Formula & Symmetry & System & Method & Remark & Work function Φ [eV] \\
\hline
AuAg$_4$(110) slab & I4/m & film 4.5 angstroms in thickness & rMGGAC & - & 3.94 \\
Mg$_5$VO$_6$(010) slab & C2/m & film 13.4 angstroms in thickness & mBEEF & - & 3.35 \\
Y$_2$GeAs & - & (010)-oriented slab, around 11 Å in thickness, indices relative to the ordered structure's axes, outermost Y exchanged for Lu & HSE06 & - & 4.11 \\
Sc$_2$NiIn$_2$Sn$_4$(100) slab & Cmmm & film 8.5 angstroms in thickness & r2SCAN+rVV10 & - & 4.31 \\
Ta2AuAl & - & (110) film, about 8 Å thick & r²SCAN & - & 4.53 \\
ScPtSn & - & (10$\bar{1}$0)-oriented slab, ~8 Å thick, outermost Pt replaced by Pd & PBEsol & - & 4.60 \\
CoCu$_2$Al$_8$(001) slab & C2/m & film 14.9 angstroms in thickness & LDA & - & 4.36 \\
HfTi$_2$N$_2$(100) slab & Immm & film 9.3 angstroms in thickness & SOGGA & - & 3.25 \\
Au$_4$Ag$_7$Sb(100) slab & C2/m & film 13.0 angstroms in thickness & HSE06 & - & 4.32 \\
Au8Ga2Sb & C2/m & (110) surface, 3.7 Å film & HSE06 & - & 4.77 \\
ZrAu$_2$Al(110) slab & Fm$\bar{3}$m & film 4.6 angstroms in thickness & r²SCAN & - & 4.28 \\
LaIrSbO & P4/nmm & (100) surface, 10.5 Å film & PBEsol & - & 3.62 \\
WRu$_3$CoSi$_5$(110) slab & P4mm & film 6.2 angstroms in thickness & PBEsol & doubtful: the k-mesh, or the interpolation on it, may be too coarse & 4.92 \\
Pt$_2$Si$_3$(10$\bar{1}$0) slab & P6$_3$/mmc & film 6.8 angstroms in thickness & SG4 & - & 4.75 \\
LaAg4Al2 & - & (100) film, about 10 Å thick (on the ordered crystal's own axes), with Li for the outermost Ag & r²SCAN & - & 2.92 \\
NbSn$_3$S$_8$ & P2/m & two-dimensional structure, 1 layer thick & mTASK & - & 5.53 \\
LaNiGe$_2$(001) slab & Pnma & film 15.7 angstroms in thickness & vdW-DF2 & - & 4.04 \\
TiGe$_2$ (titanium digermanide) & P6$_2$22 & (0001)-oriented surface, film 11.3 angstroms in thickness & GAM & - & 3.85 \\
Nb$_3$Mo$_2$Ru(010) slab & Cmmm & film 13.5 angstroms in thickness & r2SCAN+SOC & - & 4.32 \\
δ-Pd$_2$Al$_3$(11$\bar{2}$0) slab & P$\bar{3}$m1 & film 6.3 angstroms in thickness & PBEsol & - & 4.67 \\
SrCaAg & C2/m & (001) surface, 7.2 Å film & MS-PBEl & - & 2.71 \\
Sr$_4$RhAg$_2$(110) slab & C2/m & film 8.8 angstroms in thickness & SOGGA & - & 2.44 \\
NbCo$_2$B$_2$(010) slab & Cmc2$_1$ & film 4.7 angstroms in thickness & r²SCAN & - & 4.51 \\
Sc2PtPdGa4 & - & (010) film, about 8 Å thick (on the ordered crystal's own axes) & PBEsol & - & 4.40 \\
Sc2RuCo & Fm-3m & (110) surface, 6.6 Å film & PBEsol & - & 4.24 \\
ordered HfZr$_{0.5}$Ti$_{0.5}$N(010) slab & Amm2 & film 15.0 angstroms in thickness & MS-PBEl & - & 3.46 \\
Mg3ZnIn2 & P4/mmm & (110) surface, 4.4 Å film & WC & - & 3.42 \\
V$_2$AuS$_4$(110) slab & Imm2 & film 15.3 angstroms in thickness & HSE06 & - & 5.16 \\
trigonal BaSi2 & P-3m1 & (11-20) surface, 10.1 Å film & r²SCAN & - & 2.98 \\
Ag5Al2 & I4/mmm & (110) surface, 10.8 Å film & PBEsol & - & 4.51 \\
CaNbB$_4$ & - & (11$\bar{2}$0)-oriented slab, slab thickness of about 8 Å & HISS & - & 3.65 \\
AuAg2S2 & I4/mmm & (101) surface, 10.8 Å film & r²SCAN & - & 5.60 \\